Q: What does r2SCAN give for an O atom (bonded to 1 In and 2 Ga; 3.06 Å from the defect) at interstitial H (charge -1; as H on metal; nearest metals Ga at 1.6 Å, In at 2.3 Å, Zn at 2.7 Å, Ga at 3.0 Å and Ga at 3.0 Å) in low-density non-crystalline InGaZnO$_4$ (mass density 4.75 g/cm³) (remark: such values missed their lab check; a learned potential made the glass; usually not the lowest form at this charge; includes a lasting rearrangement of the glass)?
A: The quadrupole coupling C_Q of ¹⁷O is 5.84 MHz and the field-gradient asymmetry η is 0.36.

Task: estimate the HSE06-D3(BJ)//r2SCAN+rVV10 result for the reaction In-O-H* + Hf(NMe2)4 → In-O-Hf(NMe2)3* + HNMe2 (next cycle's ligand exchange; following O-H* + InMe3 → O-InMe2* + CH4 and then O-InMe2* + H2O → O-InMe(OH)* + CH4 and then O-InMe(OH)* + H2O → O-In(OH)2* + CH4; the grafted In is bonded to one O and one OH of the surface) on α-cristobalite SiO$_2$(101) terminated by 4.9 non-geminal single silanol groups per nm² (1.63 nm² supercell) (remark: r2SCAN+rVV10 missed its lab check on barriers; a barrierless path may exist; a lower path may exist).
Answer: activation barrier (from the adsorbed state) 0.48 eV, transition-state energy (relative to the separated reactants) -1.73 eV, reverse barrier (from the adsorbed products) 1.09 eV and overall barrier (largest rise from any state to a later one, desorption included) 1.41 eV

Task: estimate the PBEsol result for the band of the Si-Cl stretch of Cl bonded to Si (mixed with the motion of the slab's own bonds; 2 modes per cell) at the reacting site after the step SiH2Cl2(g) → SiH2Cl* + Cl* (at the two atoms of one dimer (bare Si and bare Si)) on otherwise H-covered Si(001)-2×1 (2.4 nm² cell) (remark: the product may have lower forms).
Answer: harmonic wavenumber (intensity-weighted mean) 528 cm-1

Task: estimate the DD-PBE0 on HSE06 geometries result for a missing O atom (VO) in baddeleyite-type hafnium dioxide (charge -2, spin 1, on the O site with 4 Hf at a mean 2.20 Å, about C1 symmetry, nucleus: Hf with 6 O at 2.09 to 2.25 Å, 3.25 Å from the atom with the most spin) (remark: the ground state is unsure).
Answer: net spin on the atom (in its Voronoi cell) 0.302 electrons

Task: estimate the RPBE//r2SCAN+rVV10 result for the removal of one surface atom as RuO3(g) on Ru(10$\bar{1}$0) slab, initially bare, with O surface coverage of 8.7 atoms per square nanometre (0.92 nm² supercell) (remark: not checked against measurements; an upper bound; r2SCAN+rVV10's magnetism here may be an artefact).
Answer: removal energy (at the easiest site found, with any ligands taken from the surface) 5.79 eV

Task: estimate the a collision-limit estimate on ωB97M-V//PBE0-D3(BJ) result for the gas-phase reaction InH2(OiPr) → InH2 + OiPr (remark: not checked against measurements).
Answer: log10 of an upper bound on the high-pressure rate constant in s⁻¹ (200 °C) -18.4, log10 of an upper bound on the high-pressure rate constant in s⁻¹ (300 °C) -12.0 and log10 of an upper bound on the high-pressure rate constant in s⁻¹ (400 °C) -7.6